Q: What does r²SCAN give for SrScCoRuAg [P3m1]?
A: The D_calc is 6.04 g cm⁻³, the E_compound − E_competing phases is 192 meV per atom, the cohesive energy per atom is 4.09 eV atom⁻¹ and the DOS at EF is 0.65 per eV per atom.

Q: What does r²SCAN give for K5HfO3N [Pbca]?
A: The total magnetic moment per atom is 0.00 μB per atom.

Task: estimate the r²SCAN+U result for Sc2GaTiO5 [Cm].
Answer: D_calc 3.99 g cm⁻³, E_compound − E_competing phases 73 meV per atom and DOS at EF 0.05 per eV per atom

Q: What does r²SCAN give for VMn4B3(110) [I4/mcm]?
A: The specific surface energy is 2.81 J/m2.